Calculated properties

r2SCAN meta-GGA run on cubic MgPtBi (space group #216) finished: wavelength of the dip in R(λ) = 600 nm, minimum reflectance of the dip = 31 %
r2SCAN meta-GGA run on LuRhIn (space group Pnma) finished: wavelength of the dip in R(λ) = 560 nm, minimum reflectance of the dip = 50 %
r2SCAN meta-GGA run on V5Cr (space group Cmmm) finished: wavelength of the dip in R(λ) = 620 nm, minimum reflectance of the dip = 53 %
r2SCAN meta-GGA run on tetragonal Sr₂AgIn₄Ga₃ (space group #115) finished: wavelength of the dip in R(λ) = 470 nm, minimum reflectance of the dip = 58 %
r2SCAN meta-GGA run on orthorhombic CaYNi (space group #63) finished: wavelength of the dip in R(λ) = 670 nm, minimum reflectance of the dip = 54 %
r2SCAN meta-GGA run on tetragonal BaZn₂GaP (space group #107) finished: wavelength of the dip in R(λ) = 720 nm, minimum reflectance of the dip = 44 %
r2SCAN meta-GGA run on Sr2Ga3Al4Ge (space group P-4m2) finished: wavelength of the dip in R(λ) = 740 nm, minimum reflectance of the dip = 53 %
r2SCAN meta-GGA run on cubic Sc₂RhGa (space group #225) finished: wavelength of the dip in R(λ) = 560 nm, minimum reflectance of the dip = 26 %